DFT results

## Sc<sub>3</sub>CoSi<sub>2</sub> (Pnma, orthorhombic)
r2SCAN results
net magnetization: 0.0 μB per atom

## C8H24FeGe4N2S10 (I-4)
r2SCAN+rVV10 results
net magnetization: 0.0 μB per atom

## MnTi<sub>3</sub>S<sub>6</sub> (P-31c, trigonal)
r2SCAN results
net magnetization: 0.3 μB per atom

## Zn<sub>3</sub>FeO<sub>4</sub> (Amm2, orthorhombic)
r2SCAN+U results
net magnetization: 0.0 μB per atom

## Na2Cu(OH)4 (Pna2_1)
r2SCAN+U results
net magnetization: 0.1 μB per atom

## TiRh<sub>2</sub>Sn<sub>2</sub> (Pmmn, orthorhombic)
r2SCAN results
net magnetization: 0.1 μB per atom

## EuGaGe (P6<sub>3</sub>/mmc, hexagonal)
r2SCAN results
net magnetization: 0.0 μB per atom

## Na<sub>2</sub>MoReO<sub>6</sub> (P2<sub>1</sub>/c, monoclinic)
r2SCAN+U results
net magnetization: 0.0 μB per atom

## CaAg<sub>2</sub>ZnF<sub>8</sub> (P-1, triclinic)
r2SCAN results
net magnetization: 0.0 μB per atom

## YCo4Sn12 (Im-3)
r2SCAN results
net magnetization: 0.0 μB per atom

## Cu2BrCl3 (C2/m)
r2SCAN+U+rVV10 results
net magnetization: 0.0 μB per atom

## Co2InSnO6 (R3)
r2SCAN+U results
net magnetization: 0.3 μB per atom

## Ta<sub>2</sub>FeRh<sub>9</sub> (P4/mmm, tetragonal)
r2SCAN results
net magnetization: 0.3 μB per atom

## Rb<sub>2</sub>ZnCrS<sub>4</sub> (Fddd, orthorhombic)
r2SCAN+rVV10 results
net magnetization: 0.0 μB per atom

## LaTiTe<sub>3</sub> (C2/m, monoclinic)
r2SCAN+rVV10 results
net magnetization: 0.2 μB per atom

## AgNiPdF<sub>6</sub> (P4<sub>2</sub>nm, tetragonal)
r2SCAN+U results
net magnetization: 0.1 μB per atom

## CrPd<sub>6</sub>Au<sub>3</sub> (P2<sub>1</sub>/m, monoclinic)
r2SCAN results
net magnetization: 0.0 μB per atom

## CaFe<sub>2</sub>As<sub>2</sub> (I4/mmm, tetragonal)
r2SCAN results
net magnetization: 0.0 μB per atom

## LiBaTiF<sub>6</sub> (C2/c, monoclinic)
r2SCAN+U results
net magnetization: 0.1 μB per atom

## CaMnIn<sub>4</sub>O<sub>8</sub> (R3m, rhombohedral)
r2SCAN+U results
net magnetization: 0.0 μB per atom

## CsNaV<sub>2</sub>Cl<sub>8</sub> (R-3, rhombohedral)
r2SCAN+U+rVV10 results
net magnetization: 0.3 μB per atom

## Pd12Ag3Al (P4/mmm)
r2SCAN results
net magnetization: 0.0 μB per atom

## Ni3TeSe (P21/m)
r2SCAN results
net magnetization: 0.0 μB per atom

## MgCrNi<sub>6</sub> (P4/mmm, tetragonal)
r2SCAN results
net magnetization: 0.1 μB per atom